Calculated properties

Formula, Symmetry, Theory, Volume-normalized absorption cross section of a small nanosphere in water (400–700 nm) [μm²/μm³], Volume-normalized absorption cross section of a small nanosphere in water (700–1350 nm) [μm²/μm³]
IrCu5Al6, "Immm, orthorhombic", r²SCAN, 13, 4.1
Ni8Al2P, "Immm, orthorhombic", r²SCAN, 21, 4.6
Ti4AlGe7, I-4m2, r²SCAN, 9.1, 3.4
Ca3Rh2Pt2Ge4, "Immm, orthorhombic", r²SCAN, 21, 5.8
Tm3Ru2Ge3, "Cmcm, orthorhombic", r²SCAN, 14, 5.2
Ca5(PO4)3, "P6_3/m, hexagonal", r²SCAN, 4.1, 0.73
ScMgPdAg, "F-43m, cubic", r²SCAN, 31, 4.6
SrPd3Ag9, "C2/m, monoclinic", r²SCAN, 29, 4.5
La3Ni7Cu2, R-3m, r²SCAN, 14, 3.9
Y2Rh3Ge, "P6_3/mmc, hexagonal", r²SCAN, 13, 4.5
ScFe2Al4, "I4/mmm, tetragonal", r²SCAN, 12, 5.1
In5Ga2Sn4, "C2/m, monoclinic", r²SCAN, 4.8, 1.3
Sr2Au2In, "P4/mbm, tetragonal", r²SCAN, 29, 8.4
La2NiCu5, Cmcm, r²SCAN, 18, 4.8
Ta6PdAu, "Pm-3, cubic", r²SCAN, 11, 3.4
MgIrSn3, "C2/m, monoclinic", r²SCAN, 12, 4.8
AgIn7, "Fm-3m, cubic", r²SCAN, 3.8, 0.99
Y3Mg3Ir2Ga, "P-62m, hexagonal", r²SCAN, 14, 5.4
Mn4GaGeC2, "P-6m2, hexagonal", r²SCAN, 12, 4.1
Sc3Fe2Zn, "P4/mmm, tetragonal", r²SCAN, 19, 7.1
YScIn2Te4, "P2/m, monoclinic", r2SCAN+rVV10, 6.3, 0.84
Ca2LaRu, "Cmcm, orthorhombic", r2SCAN+rVV10, 23, 5.8
Ca4IrIn, "C2/c, monoclinic", r²SCAN, 31, 6.3
ZrNb4Ir5, P4/mmm, r²SCAN, 7.9, 7.0
Tb4PdGa12, Im-3m, r²SCAN, 11, 3.6
Sc4AlC2Sb, "P-6m2, hexagonal", r²SCAN, 21, 5.5
Ti2IrPdCu2Ga2, "P-4m2, tetragonal", r²SCAN, 12, 3.8
Pd6Sb2P, "P-62m, hexagonal", r²SCAN, 18, 5.9
La2Rh4CuGa3, P-4m2, r²SCAN, 15, 4.9
Cu3Zn, P63/mmc, r²SCAN, 24, 1.7
Zr3Co2AuAl3, "P-62m, hexagonal", r²SCAN, 12, 2.9
Ba3Au4Si4, "C2/m, monoclinic", r²SCAN, 25, 6.4